formula	system	theory	remark	result
monoclinic hafnium dioxide	complex of a Sn-on-Hf substitution and a N interstitial defect, charge 0, spin 1/2, about C1 symmetry, nucleus: N with 1 O at 1.32 Å, 1 Sn at 2.09 Å and 2 Hf at 2.25 to 2.41 Å, part of the defect and with the most spin	PBEsol on HSE06 geometries	-	isotropic ¹⁴N hyperfine coupling a 10.8 MHz; axial ¹⁴N hyperfine coupling b (A∥ = a + 2b) 25.4 MHz; net spin on the atom (in its Voronoi cell) 0.488 electrons
Si–Ge bond cleavage in SiH₃-GeH₃ (a cluster model of SiGe) by HF together with H₃O⁺ in aqueous solution	3 extra explicit H2O, [preassociated etchant] = 1 M, direct route, no adduct	ωB97M-V/C-PCM//B3LYP-D4	this method missed its lab check; the change with temperature is unreliable; ωB97M-V's barriers for Ge and SiGe are far above those from measured etch rates	log10 of the Eyring rate per bond in s⁻¹ (80 °C, 1 mol/L of preassociated etchant) -9.4
freestanding (111)-oriented HfO₂ thin film 6 cation layers thick, cut from the ferroelectric orthorhombic Pca2_1 phase	c-axis polarization, 1×2 cell (90 Å²) containing 1 O vacancy and 2 La in place of Hf, the dopants in the outermost cation plane on the P− side, with 2 OH⁻ adsorbed on P+ and 2 H⁺ on P−	r2SCAN+rVV10	not checked against measurements; includes a lasting rearrangement of the host	mean change on doping in the bond vectors of cation layer 1 (counted from the polarization's positive face) 0.00 Å; mean change on doping in the bond vectors of cation layer 2 (counted from the polarization's positive face) 0.00 Å; mean change on doping in the bond vectors of cation layer 3 (counted from the polarization's positive face) 0.01 Å; mean change on doping in the bond vectors of cation layer 4 (counted from the polarization's positive face) 0.02 Å; mean change on doping in the bond vectors of cation layer 5 (counted from the polarization's positive face) 0.09 Å; mean change on doping in the bond vectors of cation layer 6 (counted from the polarization's positive face) 0.41 Å
bare Si(100) with asymmetric dimers in a p(2×2) arrangement	reaction HfCp(NMe2)3 → Hf(C5H5)(NMe2)2* + NMe2* (dissociative adsorption), 1.18 nm² slab cell	HSE06-D3(BJ)//r2SCAN+rVV10	r2SCAN+rVV10 missed its lab check on barriers; a barrierless path may exist; a higher saddle may lie on the way; a lower path may exist; the saddle covers only a later part of the step; the saddle covers only part of the step	reverse barrier 0.68 eV
the reactant complex of the gas-phase ligand exchange TiH2F2 + AlH3 → TiH3F + AlH2F	singlet	r2SCAN-D4//ωB97X-D3(BJ)	not checked against measurements	enthalpy at 298 K relative to the separated reactants -160.3 kJ/mol
single Ir adatom on 1.5% biaxially tensile-strained Al(111)	-	r2SCAN+rVV10	-	distance to the nearest Al atom (at the easiest hop's saddle) 2.31 Å; height above the clean surface's outermost atom (at the easiest hop's saddle) 1.54 Å; Bader charge (at the easiest hop's saddle) -2.31 e; magnitude of its Hirshfeld spin moment (at the easiest hop's saddle) 0.00 μB
α-cristobalite SiO₂(101) with a single-silanol density of 4.9 nm⁻²	band of the Si-O stretch of OH bonded to Si (mixed with the motion of the slab's own bonds; one mode per cell) at the reacting site after the step O-HfCl3* + H2Se → O-HfCl2(SeH)* + HCl (earlier: HfCl4 binds at O-H and loses Cl as HCl), lateral cell size 1.6 nm²	r2SCAN+rVV10	the product may have lower forms	mean length of the stretching bonds 1.616 Å; Cartesian force constant between the bond's two atoms (along the bond) 28.0 eV/Å²; share of the named motion in the band 70 %
an N vacancy with added F near the interface of h-BN on monolayer WSe2	1.9 Å into the h-BN from interface 1	TASK	one site in one model; one charge is only metastable; includes a wider rearrangement of the stack; its depth differs with its charge; the same calculation in HSE06 missed its lab check	transition level above valence band of monolayer WSe2 (+2/0) -0.09 eV; transition level above valence band of monolayer WSe2 (+1/0) -0.59 eV